Calculated properties

rhombohedral PdY2Se [R-3m, no. 166]; PBEsol; near-Fermi-level density of states (DOS, window half-width ≈ 0.4 eV): 0.645 states/eV per atom
rock-salt plutonium monophosphide, Te(P) defect, 1 in every 16 substituted; PBEsol; near-Fermi-level density of states (DOS, window half-width ≈ 0.4 eV): 2.911 states/eV per atom; spin polarization around the Fermi energy: 94.23 %; total magnetic moment per cell: 79.51 μB; maximum site-projected spin moment: 4.564 μB
trigonal SnTiZr [P31m, no. 157], Vac(Ti)^{×} defect, 27-atom simulation cell; MVS; near-Fermi-level density of states (DOS, window half-width ≈ 0.4 eV): 0.754 states/eV per atom
monoclinic copper germanium telluride (Cu2GeTe3) [Cc, no. 9]; TM; near-Fermi-level density of states (DOS, window half-width ≈ 0.4 eV): 0.226 states/eV per atom
trigonal W2Nb2Ti3N7 [P3m1, no. 156], Pb(W) defect (site 2 of 2), 12.5% Pb-doped; PBEsol; near-Fermi-level density of states (DOS, window half-width ≈ 0.4 eV): 0.402 states/eV per atom
tetragonal Sn3InRh4La2 [P-4m2, no. 115], In(Sn)^{×} defect (5-fold site), 30-atom simulation cell; PBEsol; near-Fermi-level density of states (DOS, window half-width ≈ 0.4 eV): 0.687 states/eV per atom
L12 Rh3Ti, Cu(Rh) defect, 16.7% Cu-doped; PBEsol; near-Fermi-level density of states (DOS, window half-width ≈ 0.4 eV): 0.832 states/eV per atom
triclinic Ag3Au7 [P-1, no. 2], Ag(Au)^{×} defect (site 1 of 4), 30-atom simulation cell; r2SCAN+D4; near-Fermi-level density of states (DOS, window half-width ≈ 0.4 eV): 0.246 states/eV per atom
hexagonal AgAu6Mg [P-6m2, no. 187], Vac(Au)^{×} defect (site 1 of 2), 24-atom simulation cell; HSEsol; near-Fermi-level density of states (DOS, window half-width ≈ 0.4 eV): 0.228 states/eV per atom
LaRhAl4Si2 [P4/mmm]; HSE06; near-Fermi-level density of states (DOS, window half-width ≈ 0.4 eV): 0.242 states/eV per atom
tetragonal BiAg4Ba2As3 [P-4m2, no. 115]; MS-PBEl (remark: doubtful); near-Fermi-level density of states (DOS, window half-width ≈ 0.4 eV): 0.281 states/eV per atom
HfZr2Pd4As4 [P1]; optB88-vdW; near-Fermi-level density of states (DOS, window half-width ≈ 0.4 eV): 0.243 states/eV per atom
hexagonal Mg3Sr4 [P6/mmm, no. 191], Vac(Sr)^{×} defect (8-fold site), 42-atom simulation cell; HSE06; near-Fermi-level density of states (DOS, window half-width ≈ 0.4 eV): 0.873 states/eV per atom
trigonal palladium silicide (Pd2Si) [P31m, no. 157], As(Si) defect (site 2 of 2), 1 in every 9 substituted; rMS-RPBEl; near-Fermi-level density of states (DOS, window half-width ≈ 0.4 eV): 0.193 states/eV per atom
tetragonal BiPdMg2 [P4/mmm, no. 123], Ag(Mg) defect, 1 in every 16 substituted; HSE06; near-Fermi-level density of states (DOS, window half-width ≈ 0.4 eV): 0.295 states/eV per atom
hexagonal Sn4Zr5 [P63/mcm, no. 193], Hf(Zr) defect (7-fold site), 1 in every 20 substituted; HSE06; near-Fermi-level density of states (DOS, window half-width ≈ 0.4 eV): 0.440 states/eV per atom
tetragonal PtMo2Ti3 [P4/mmm, no. 123], H(i)^{×} defect, 24-atom simulation cell; HSE06; near-Fermi-level density of states (DOS, window half-width ≈ 0.4 eV): 0.711 states/eV per atom
cubic InCuAgMg [F-43m, no. 216], Zn(In) defect, 1 in every 8 substituted; LDA; near-Fermi-level density of states (DOS, window half-width ≈ 0.4 eV): 0.223 states/eV per atom
rhombohedral Ir3Ta [R-3m, no. 166], Nb(Ta) defect (site 1 of 2), 1 in every 12 substituted; r2SCAN+SOC; near-Fermi-level density of states (DOS, window half-width ≈ 0.4 eV): 0.382 states/eV per atom
trigonal In3CuCa3Si2 [P31m, no. 157]; OFR2; near-Fermi-level density of states (DOS, window half-width ≈ 0.4 eV): 0.261 states/eV per atom
D022 VAl3 [I4/mmm], Sr substituting for V, 1 in 9; HISS; near-Fermi-level density of states (DOS, window half-width ≈ 0.4 eV): 0.165 states/eV per atom
orthorhombic FeHfB4 [Cmmm, no. 65], N(B) defect (site 2 of 3), 1 in every 16 substituted; PBEsol; near-Fermi-level density of states (DOS, window half-width ≈ 0.4 eV): 0.372 states/eV per atom
tetragonal ordered ScAs0.125P0.375Sb0.5 [I4/mmm, no. 139]; r²SCAN; near-Fermi-level density of states (DOS, window half-width ≈ 0.4 eV): 0.133 states/eV per atom; formation energy referenced to the P4/mmm phases of Sc2AsSb and Sc2PSb: -0.390 meV per atom
hexagonal Ni12Hf2P7 [P-6, no. 174]; r²SCAN; near-Fermi-level density of states (DOS, window half-width ≈ 0.4 eV): 0.445 states/eV per atom
tetragonal SnIn2AgAu2 [P-4m2, no. 115], Pd(Sn) defect, 1 in every 4 substituted; vdW-DF2; near-Fermi-level density of states (DOS, window half-width ≈ 0.4 eV): 0.388 states/eV per atom
orthorhombic AuNi2La2 [Cmmm, no. 65], Ba(La) defect, 12.5% Ba-doped; r2SCAN+rVV10; near-Fermi-level density of states (DOS, window half-width ≈ 0.4 eV): 0.734 states/eV per atom
A15 Nb3Si [Pm-3n], Pd substituting for Nb, 1 in 24; PBEsol; near-Fermi-level density of states (DOS, window half-width ≈ 0.4 eV): 0.873 states/eV per atom
MgRuGa2 [P21/c]; r²SCAN; near-Fermi-level density of states (DOS, window half-width ≈ 0.4 eV): 0.380 states/eV per atom
cubic SnNbK2O6 [Fm-3m, no. 225]; r²SCAN; near-Fermi-level density of states (DOS, window half-width ≈ 0.4 eV): 0.489 states/eV per atom
Hf2Rh [Fd-3m], Sc substituting for Hf (6-fold site), 1 in 16; optB88-vdW; near-Fermi-level density of states (DOS, window half-width ≈ 0.4 eV): 0.928 states/eV per atom
tetragonal YbSi3 [I4/mmm, no. 139], Vac(Yb)^{×} defect (12-fold site), 64-atom simulation cell; r2SCAN+D3(BJ) (remark: doubtful); near-Fermi-level density of states (DOS, window half-width ≈ 0.4 eV): 0.772 states/eV per atom
trigonal molybdenum monoarsenide (MoAs) [P3m1, no. 156], Mo(i)^{×} defect, 36-atom simulation cell; LDA; near-Fermi-level density of states (DOS, window half-width ≈ 0.4 eV): 0.526 states/eV per atom